First-principles data

With r2SCAN, we obtain for the Pd-Au compound Pd2Au (Immm) a bulk resistivity at room temperature of 8.1 μΩ-cm. With PBEsol, we obtain for BaMnGa2Ge (P4/mmm) (+1.2% biaxial strain in the (100) plane) a density of states N(E) averaged over approximately EF ± 0.2 eV of 0.421 states/eV per atom, an E(ε) − E(0) of 4.050 meV/atom and a mean in-plane normal stress in the tension-positive convention of 2.570 GPa. Calculations on the Mg-Ti-Nb-Pb compound Mg6TiNb2Pb3 (C2/m) with PBEsol+DMFT yield a largest long-lived d-shell local moment in the paramagnetic state of 0.856 Bohr magnetons, a largest instantaneous d-shell magnetic moment of 1.921 Bohr magnetons and a m*/m_band of 1.474. Calculations on Fe3Al2Sn (P-3m1) with r2SCAN yield an a of 4.303 Å, a c lattice constant of 5.162 Å, a volumetric mass density of 6.824 g/cm^3 and a mean NN distance of 2.556 Å. Calculations on the zirconium ruthenium silicide ZrRu2Si (Fm-3m) (uniaxial [001] strain of -3%) with HSE06 yield a calculated electronic band gap of 0.56 eV. Calculations on the silver copper aluminum sulfide AgCuAl2S4 (I-42m) with AM05+U yield a CBM effective mass of 0.23 mₑ. With MACE-MPA-0 (machine-learned potential), we obtain for anti-Ruddlesden-Popper Sr4Sb2O a compression modulus of 41 GPa. With MACE-MPA-0 (machine-learned potential), we obtain for the cesium lithium hydride CsLiH2 (R3m) an enthalpy of formation of -0.09 eV/atom.